Simulation summary

Q: What does r2SCAN give for Ta₃Nb₂VC₆ (C2/m)?
A: The a-axis lattice constant is 5.421 angstrom, the b-axis lattice constant is 9.397 angstrom and the c-axis lattice parameter is 5.423 angstrom.

Task: estimate the PBEsol result for ordered Mg₀.₅Zn₀.₅S (Cm).
Answer: a-axis lattice constant 12.90 angstrom, b-axis lattice constant 3.880 angstrom, c-axis lattice parameter 6.759 angstrom, crystal density 3.065 g cm⁻³, mean nearest-neighbour distance 2.353 angstrom and lattice parameter β (conventional cell) 99.84 °

Task: estimate the HSE06 result for RbLi₂YCl₆ (R-3).
Answer: a-axis lattice constant 6.595 angstrom, c-axis lattice parameter 23.62 angstrom, crystal density 2.245 g cm⁻³, mean nearest-neighbour distance 2.625 angstrom and shortest interatomic distance 2.536 angstrom

Q: What does r2SCAN give for hydrogen incorporated on the oxygen sublattice (HO) (next to 2 As and 1 Ru) in RuAsO₄ (I4₁md) (1/16 substitution)?
A: The a-axis lattice constant is 6.376 angstrom, the c-axis lattice parameter is 6.020 angstrom, the average of the 3 shortest interatomic distances from the doping site is 1.993 angstrom and the ΔV_atom/V_atom is 1.087 %.